Within DFT-PBEsol, the tetragonal polymorph of Hf0.5Zr0.5O2 (P42/nmc) with tin replacing 12.5% of the host cations (stress-free, Hf14Zr14Sn4O64 SQS supercell, one configuration) (remark: the same calculation in r2SCAN+rVV10 missed its lab check) is found to have a mean static permittivity (at fixed strain) of 52.2, a lowest principal static permittivity (at fixed strain) of 18.8, a middle principal static permittivity (at fixed strain) of 62.7 and a highest principal static permittivity (at fixed strain) of 75.0. Sn-substituted Pca2₁ Hf0.5Zr0.5O2, 6.25% of cation sites ((111) film, 0% biaxial strain, one Hf15Zr15Sn2O64 SQS) was studied in DFT (LDA) (remark: not checked against measurements), where its mean static permittivity (at fixed strain) equals 22.5, its static permittivity normal to the film (at fixed strain) equals 22.3, its mean optical permittivity equals 5.32, its static permittivity along the long axis a (at fixed strain) equals 19.8, its static permittivity along b (at fixed strain) equals 24.4 and its static permittivity along the polar axis c (at fixed strain) equals 23.3. Within DFT-HSE06, ZrO2:Al (6.25 cat%) in the monoclinic P21/c phase with compensating V_O on 1.56% of sites (stress-free, Zr30Al2O63 SQS supercell, one configuration) is found to have a mean static permittivity (at fixed strain) of 18.6, a lowest principal static permittivity (at fixed strain) of 16.0, a middle principal static permittivity (at fixed strain) of 19.0 and a highest principal static permittivity (at fixed strain) of 20.8. Within DFT-PBEsol, tetragonal (P42/nmc) HfO2 with Zr on 25% of the cation sites, the dopants occupying adjacent cation planes in turn, normal to the b axis of the polar phase (σ = 0, Hf24Zr8O64 supercell) (remark: the same calculation in r2SCAN+rVV10 missed its lab check; functionals disagree widely) is found to have a mean static permittivity (at fixed strain) of 73.2, a lowest principal static permittivity (at fixed strain) of 18.4, a middle principal static permittivity (at fixed strain) of 97.9 and a highest principal static permittivity (at fixed strain) of 103.1.